Computed values

We ran rev-vdW-DF2 on adsorbed CHCHCHCHCHCH on Ir(100) and found that its shortest bond from adsorbate C to surface Ir is 2.04 Å and its longest C-C bond length within the adsorbate is 1.50 Å.

We ran r²SCAN+rVV10 on the ligand transfer F* + PCl3 → Cl* + PFCl2, which hands Cl to a top Si atom (originally bonded to 3 O and 1 F) on crystalline SiO2 in the α-cristobalite form, (101) face, with 4.9 F atoms/nm² (lateral cell area of 1.63 nm²) and found that its zero-point correction to the activation barrier (from the adsorbed state) is -0.03 eV, its zero-point correction to the transition-state energy (relative to the separated reactants) is -0.02 eV, its zero-point correction to the adsorption energy before reaction is 0.01 eV and its zero-point correction to the reaction energy (from the separated reactants to the separated products) is -0.01 eV.

We ran rev-vdW-DF2 on the reaction Mo(CH3C(O)CC(CH3)O)(acac)* → Mo(acac)* + CH3C(O)CC(CH3)O* on Mo(110) precovered with 11.4 O per nm² (1.75 nm² cell, acac: acetylacetonate) (remark: the layer has a lower arrangement that the search missed; the layer rearranges into a higher form than its reference, and a lower one may exist; the barrier may be too low, as DFT didn't follow the whole path) and found that its Mo-O distance in the transition state (breaking bond) is 2.71 Å, its magnitude of the transition state's imaginary frequency (rigid slab) is 40 cm-1, its net Bader charge on the adsorbate in the transition state is -0.33 e and its zero-point correction to the forward barrier is -0.04 eV.

We ran HISS on an N vacancy near the interface of SiO2 on Si3N4 (model 2) (0.4 Å into the amorphous SiO2 from interface 2, at a site bonded to 3 Si, Fermi level at the VBM of amorphous Si3N4, against N2 molecules) (remark: one site in one model; the defect moves or rebonds away from this site; not checked against measurements) and found that its formation energy (charge 0) is 3.97 eV and its formation energy (charge -1) is 6.54 eV.

We ran r²SCAN on Ga on Rh's site in RhAl (Pm-3m) (remark: not checked against measurements) and found that its solution energy (against bulk Ga and bulk Rh) is 3.40 eV.

We ran RPBE//r²SCAN+rVV10 on the etch step *Zn + *SH + HF(g) + H2O(g) → *Zn-F + H2O(g) + H2S(g) (HF turning SH into H2S, with H2O as the proton's relay) on zinc-blende ZnS(110) with one H2S per top-layer Zn, one third dissociated into SH and H (lateral cell area of 1.22 nm²) (remark: not checked against measurements; a lower path may exist; the reference surface relaxed to a lower form) and found that its activation barrier (from the adsorbed state) is 1.23 eV and its transition-state energy (relative to the separated reactants) is 0.72 eV.

We ran rev-vdW-DF2 on Ni(dmap)2 adsorbed on Ni/Si-terminated NiSi(111) precovered with 7.8 Ni per nm² (1.54 nm² cell, dmap: 1-dimethylamino-2-propoxide) and found that its longest C-O bond length within the adsorbate is 1.47 Å, its longest C-N bond length within the adsorbate is 1.48 Å and its Ni-N bond length within the adsorbate is 2.20 Å.

When the 28 Zn atoms in a-InGaZnO (In:Ga:Zn = 2:1:2) (pristine, quenched model 6) is calculated with r²SCAN (remark: not checked against measurements; a learned potential made the glass), the mean initial-state Zn 1s binding-energy shift (of the 23 bonded to 4 O, relative to the mean of all) is 0.04 eV and the mean initial-state Zn 1s binding-energy shift (of the 5 bonded to 5 O, relative to the mean of all) is -0.19 eV.

When Ru on Nb's site in NbSi2 (P6222) is calculated with r²SCAN (remark: not checked against measurements), the solution energy (against bulk Ru and bulk Nb) is 0.85 eV.

When aqueous [Te(C2HO4)(OH)3] (seesaw, singlet, ligand bound by 1 carboxyl O, protonated at carboxyl O; ligand, in any protonation state: oxalate) is calculated with ωB97M-V/SMD//B3LYP-D4 with no outer waters, the Wiberg bond order from Te to the ligand's carboxyl O is 0.25, the lowest Wiberg bond order from Te to hydroxide is 0.73 and the highest Wiberg bond order from Te to hydroxide is 0.81.

We ran PW6B95-D3(BJ)//ωB97X-D3(BJ) on the product complex of the vapor-phase ligand redistribution Al(CH3)2Cl + BCl3 → Al(CH3)Cl2 + BCl2CH3 (calculated as a singlet) (remark: not checked against measurements) and found that its enthalpy at 298 K relative to the separated reactants is -138.2 kJ/mol.

We ran r²SCAN on an O atom (bonded to 3 Ga; 3.52 Å from the defect) at interstitial H (charge +1; as a hydroxyl; nearest metals Ga at 2.3 Å, Ga at 2.4 Å, Ga at 2.5 Å, Ga at 2.6 Å and Ga at 3.4 Å) in amorphous gallium-zinc oxide (5:1 Ga:Zn) (remark: not checked against measurements; a learned potential made the glass; includes a lasting rearrangement of the glass; without the cell's charged background, about 0.2 eV higher per unit of positive charge; with the core hole its sign may differ) and found that its initial-state O 1s binding-energy shift (relative to its element's mean in the defect-free film) is 0.16 eV and its initial-state O 1s binding-energy shift (relative to the same atom without the defect) is 0.12 eV.